Simulation summary

When the band of the bend of CH bonded to two C and Ru (the 6th highest in wavenumber of 6 such; 2 modes per cell) at the reacting site before the step C5H5* + H* → CpH (earlier: CpH dissociates at a bond to H) on clean (0001) surface of ruthenium (lateral cell size 1.0 nm²) is calculated with DFT-PBEsol (remark: not checked against measurements), the IR intensity per cell with the field normal to the surface is 11 km/mol.
When the band of the Y-O stretch of OH bonded to Y (one mode per cell) at the reacting site before the step Y-O-H* + HfCl4 → Y-O-HfCl3* + HCl (earlier: YCp3 binds at O-H and loses Cp as CpH, then H2O replaces the grafted group's Cp with OH, releasing CpH (twice)) on α-cristobalite SiO2(101) with a single-silanol density of 4.9 nm⁻² (lateral cell size 1.6 nm²) is calculated with rev-vdW-DF2 (remark: not checked against measurements; one OH had gained or lost an atom beforehand, which the equation doesn't show; less sure, as it couples to atoms that were held), the IR intensity per cell with the field normal to the surface is 130 km/mol.
When the band of the C-C stretch of CH3 bonded to C (mixed with the rock of CH3 bonded to C; the higher in wavenumber of 2 such; one mode per cell) at the reacting site after the step O-AlMe(OiPr)* + H2O → O-Al(OH)(OiPr)* + CH4 (earlier: AlMe2(OiPr) monomer binds at O-H and loses Me as CH4) on OH-terminated amorphous InGaZnO4 (6.9 OH nm⁻²) (lateral cell size 1.2 nm²) is calculated with DFT-PBEsol (remark: not checked against measurements; one small patch, and a learned potential made the glass; the product may have lower forms; rough, from few k-points), the IR intensity per cell summed over both in-plane directions is 9.7 km/mol.
When the band of the skeletal bend at CH bonded to two C and Ru (mixed with the antisymmetric Ru-C stretch of CH bonded to two C and Ru; 2 modes per cell) at the reacting site after the step Si-H* + RuCp2 → Si-Ru(C5H5)* + CpH on H-terminated Si(100)-(2×1) (one H per dimer atom) (lateral cell size 1.2 nm²) is calculated with r2SCAN+rVV10 (remark: not checked against measurements; the product may have lower forms), the IR intensity per cell with the field normal to the surface is 0.9 km/mol.
When the band of the rock of CH3 bonded to three Mo (the lower in wavenumber of 2 such; one mode per cell) at the reacting site after the step OMe* → O* + CH3* (earlier: OMe is adsorbed alone) on clean (110) surface of molybdenum (lateral cell size 1.1 nm²) is calculated with DFT-PBEsol (remark: not checked against measurements; the product may have lower forms), the IR intensity per cell with the field normal to the surface is 0.0 km/mol.
We ran DFT-PBEsol on the band of the rock of CH3 bonded to N (the 2nd highest in wavenumber of 3 such; 2 modes per cell) at the reacting site after the step SiMe3(NMe2) → SiMe3* + NMe2* on pristine β-Si3N4(0001) (lateral cell size 1.5 nm²) (remark: not checked against measurements; the product may have lower forms) and found that its IR intensity per cell with the field normal to the surface is 0.1 km/mol.
We ran DFT-PBEsol on the band of the bend of OH bonded to two Hf (the lower in wavenumber of 2 such; 3 modes per cell) at the reacting site before the step O-H* + TiCl4 → O-TiCl3* + HCl on hydroxylated monoclinic HfO2(-111), with 2.3 terminal OH and 2.3 bridging OH per nm² (1.3 nm² cell) (remark: not checked against measurements; rough, from few k-points) and found that its IR intensity per cell summed over both in-plane directions is 400 km/mol.
When the band of the O-H stretch of OH bonded to Hf and two Zr (one mode per cell) at the reacting site before the step O-HfCl3* + H2O → O-HfCl2(OH)* + HCl (earlier: HfCl4 binds at O-H and loses Cl as HCl) on hydroxylated monoclinic ZrO2(-111) (bridging OH density 4.5 nm⁻²) (lateral cell size 1.3 nm²) is calculated with rev-vdW-DF2 (remark: not checked against measurements), the IR intensity per cell with the field normal to the surface is 8.4 km/mol.
We ran r2SCAN+rVV10 on the band of the symmetric C-H stretch of CH3 bonded to N (mixed with the antisymmetric C-H stretch of CH3 bonded to N; 8 modes per cell) at the reacting site after the step Hf(NMe2)4 → Hf(NMe2)3* + NMe2* on clean (111) surface of aluminum (lateral cell size 1.1 nm²) (remark: not checked against measurements; the product may have lower forms) and found that its IR intensity per cell with the field normal to the surface is 130 km/mol.
We ran rev-vdW-DF2 on the band of the Ir-F stretch of F bonded to Ir (one mode per cell) at the reacting site after the step MoF6 → MoF5* + F* on clean (111) surface of iridium (lateral cell size 1.0 nm²) (remark: not checked against measurements; the product may have lower forms) and found that its IR intensity per cell with the field normal to the surface is 7.4 km/mol.
We ran DFT-PBEsol on the band of the bend of OH bonded to two Al (the highest in wavenumber of 3 such; one mode per cell) at the reacting site after the step O-H* + (O)2MoF4* → (O)3MoF3* + HF (earlier: MoF6 binds at O-H and loses F as HF, then the grafted group loses F as HF to another O-H) on hydroxylated α-Al2O3(0001) surface with 15.3 bridging OH groups per nm² (lateral cell size 1.4 nm²) (remark: not checked against measurements; the product may have lower forms; rough, from few k-points) and found that its IR intensity per cell summed over both in-plane directions is 51 km/mol.
We ran rev-vdW-DF2 on the band of the bend of NH bonded to C and two W (mixed with the bend of CH bonded to two C and W; the lower in wavenumber of 2 such; 2 modes per cell) at the reacting site after the step aniline → NHPh* + H* (aniline dissociates at a bond to H) on clean (110) surface of tungsten (lateral cell size 1.1 nm²) (remark: not checked against measurements; the product may have lower forms) and found that its IR intensity per cell with the field normal to the surface is 0.9 km/mol.